Task: estimate the optB88-vdW result for monoclinic MgSr2B2S6 (C2/m) (remark: doubtful: it includes the strain energy of another functional's geometry).
Answer: formation energy from the elements -1.4 eV/atom

Q: What does MS-B86bl give for orthorhombic MoTiW2Te8 (Pmm2) (remark: doubtful: it includes the strain energy of another functional's geometry)?
A: The formation energy from the elements is -0.2 eV/atom.

Task: estimate the LDA result for Cu2ZnSiS2Te2 (Fmm2).
Answer: formation energy from the elements -0.4 eV/atom

Q: What does SevenNet-0 (machine-learned potential) give for monoclinic GaIn3S4Te2 (Cm)?
A: The formation energy from the elements is -0.5 eV/atom.

Q: What does PET-MAD-S 1.6 (machine-learned potential) give for RbAgCaH4 (I4mm)?
A: The formation energy from the elements is 0.0 eV/atom.

Task: estimate the PBEsol result for AlB3SbAs3 (Cm).
Answer: formation energy from the elements 0.2 eV/atom

Q: What does r2SCAN give for rhombohedral MgSiN2 (R-3m)?
A: The formation energy from the elements is -0.3 eV/atom.

Task: estimate the AM05 result for tetragonal Al3Ga4Ba (P4/mmm).
Answer: formation energy from the elements -0.2 eV/atom

Q: What does HSE06 give for tetragonal Sn2LaSb (P4/mmm)?
A: The formation energy from the elements is -0.6 eV/atom.

Task: estimate the MACE-MPA-0+D3(BJ) (machine-learned potential) result for InGaSSe (R3m).
Answer: formation energy from the elements -0.6 eV/atom

Q: What does PET-OMat-S (machine-learned potential) give for Cd2ZnS3 (P63mc)?
A: The formation energy from the elements is -0.7 eV/atom.

Task: estimate the HSE06 result for hexagonal Ag3Cd (P-6m2).
Answer: formation energy from the elements 0.0 eV/atom

Task: estimate the PBEsol result for orthorhombic Ni5CoNb2 (C222).
Answer: formation energy from the elements -0.3 eV/atom

Task: estimate the HSE06 result for Sr2Fe2OS2H2 (I4/mmm).
Answer: formation energy from the elements -1.3 eV/atom

Q: What does PBEsol give for orthorhombic Mg3PbSe2Te2 (Amm2)?
A: The formation energy from the elements is -0.8 eV/atom.

Task: estimate the HSE06 result for monoclinic Bi2In4Ba (C2/m).
Answer: formation energy from the elements -0.3 eV/atom